Computed values

According to DFT (r2SCAN), an O atom (bonded to 1 In, 1 Ga and 1 Zn; 3.28 Å from the defect) at an O vacancy holding one H (charge +1; as H on metal; the missing O was bonded to 3 In and 1 Ga; nearest metals Ga at 1.9 Å, In at 2.3 Å, In at 2.4 Å, In at 2.5 Å and In at 3.0 Å) in amorphous InGaZnO4 of low density (5.53 g/cm³) (remark: not checked against measurements; a learned potential made the glass; without the cell's charged background, about 0.2 eV higher per unit of positive charge; with the core hole its sign may differ) has an initial-state O 1s core-level binding energy shift relative to the O average in the defect-free film of -0.26 eV and a ΔEB(O 1s, initial state) with respect to the same site in the defect-free cell of 0.16 eV. At the DFT (r2SCAN) level, an O atom (neighbours Ga at 1.91 Å (which has 4 O), Zn at 1.92 Å (4 O), Zn at 1.97 Å (3 O), Zn at 2.06 Å (3 O); 2.77 Å from the defect) at an O vacancy (charge 0; the missing O was bonded to 4 Zn; nearest metals Zn at 1.6 Å, Zn at 1.7 Å, Zn at 1.7 Å, Zn at 1.9 Å and Zn at 3.7 Å) in amorphous Ga-Zn oxide (Ga:Zn = 1:5) (remark: not checked against measurements; a learned potential made the glass; with the core hole its sign may differ) shows an initial-state O 1s core-level binding energy shift relative to the O average in the defect-free film of 0.35 eV and a ΔEB(O 1s, initial state) with respect to the same site in the defect-free cell of 0.19 eV. At the DFT (r2SCAN) level, an O atom (bonded to 2 In and 2 Zn; 2.98 Å from the defect) at interstitial H (charge +1; as a hydroxyl; nearest metals Zn at 2.4 Å, In at 2.5 Å, Zn at 2.5 Å, In at 2.6 Å and In at 2.6 Å) in amorphous InGaZnO_x (In/Ga/Zn molar ratio 4/2/3) (remark: not checked against measurements; a learned potential made the glass; without the cell's charged background, about 0.2 eV higher per unit of positive charge; with the core hole its sign may differ) shows an initial-state O 1s core-level binding energy shift relative to the O average in the defect-free film of 0.33 eV and a ΔEB(O 1s, initial state) with respect to the same site in the defect-free cell of 0.23 eV. According to DFT (r2SCAN), an O atom (bonded to 3 In and 1 Zn; 2.79 Å from the defect) at interstitial H (charge -1; as a hydroxyl; nearest metals In at 2.4 Å, In at 2.6 Å, Zn at 2.6 Å, In at 2.6 Å and In at 3.3 Å) in amorphous InGaZnO_x (In/Ga/Zn molar ratio 2/1/1) (remark: not checked against measurements; a learned potential made the glass; it may ionize in a larger cell; metals trap two of the electrons, and in HSE06 such forms are almost never as stable as charge +1; without the cell's charged background, about 0.2 eV higher per unit of positive charge; with the core hole its sign may differ) has an initial-state O 1s core-level binding energy shift relative to the O average in the defect-free film of -0.68 eV and a ΔEB(O 1s, initial state) with respect to the same site in the defect-free cell of -0.22 eV. At the DFT (r2SCAN) level, an O atom (bonded to 1 In, 1 Ga and 2 Zn; 2.41 Å from the defect) at an O vacancy holding one H (charge -1; as H on metal; the missing O was bonded to 2 In, 1 Ga and 1 Zn; nearest metals In at 2.0 Å, Zn at 2.0 Å, Ga at 2.5 Å, In at 2.6 Å and Zn at 3.1 Å) in amorphous In-Ga-Zn oxide (In:Ga:Zn = 1:3:6) (remark: not checked against measurements; a learned potential made the glass; the structure isn't a minimum in HSE06; metals trap two of the electrons, and in HSE06 such forms are almost never as stable as charge +1; includes a lasting rearrangement of the glass; without the cell's charged background, about 0.2 eV higher per unit of positive charge; with the core hole its sign may differ) shows an initial-state O 1s core-level binding energy shift relative to the O average in the defect-free film of -0.24 eV and a ΔEB(O 1s, initial state) with respect to the same site in the defect-free cell of 0.13 eV. According to DFT (r2SCAN), an O atom (bonded to 3 In and 1 Zn; 2.88 Å from the defect) at interstitial H (charge -1; as H on metal; nearest metals In at 1.8 Å, In at 2.0 Å, Zn at 3.0 Å, Zn at 3.0 Å and Zn at 3.2 Å) in amorphous InGaZnO_x (In/Ga/Zn molar ratio 1/1/4) (remark: not checked against measurements; a learned potential made the glass; usually not the lowest form at this charge; includes a lasting rearrangement of the glass; without the cell's charged background, about 0.2 eV higher per unit of positive charge; with the core hole its sign may differ) has an initial-state O 1s core-level binding energy shift relative to the O average in the defect-free film of -0.56 eV and a ΔEB(O 1s, initial state) with respect to the same site in the defect-free cell of -0.28 eV. According to DFT (r2SCAN), an O atom (bonded to 2 In, 1 Ga and 1 Zn; 3.03 Å from the defect) at an O vacancy holding two H (charge 0; as two H on metals; the missing O was bonded to 1 In, 1 Ga and 2 Zn; nearest metals In at 1.9 Å, Zn at 2.4 Å, Zn at 2.4 Å, Ga at 2.7 Å and Zn at 3.4 Å) in amorphous InGaZnO_x (In/Ga/Zn molar ratio 1/1/2) (remark: not checked against measurements; a learned potential made the glass; includes a lasting rearrangement of the glass; with the core hole its sign may differ) has an initial-state O 1s core-level binding energy shift relative to the O average in the defect-free film of 0.41 eV and a ΔEB(O 1s, initial state) with respect to the same site in the defect-free cell of 0.12 eV. At the DFT (r2SCAN) level, an O atom (bonded to 3 Ga; 2.47 Å from the defect) at an O vacancy holding one H (charge +1; as H on metal; the missing O was bonded to 3 Ga; nearest metals Ga at 1.7 Å, Ga at 1.8 Å, Ga at 2.4 Å, Ga at 3.0 Å and Ga at 3.1 Å) in am-Ga2O3 (remark: not checked against measurements; a learned potential made the glass; includes a lasting rearrangement of the glass; without the cell's charged background, about 0.2 eV higher per unit of positive charge; with the core hole its sign may differ) shows an initial-state O 1s core-level binding energy shift relative to the O average in the defect-free film of 0.29 eV and a ΔEB(O 1s, initial state) with respect to the same site in the defect-free cell of 0.10 eV.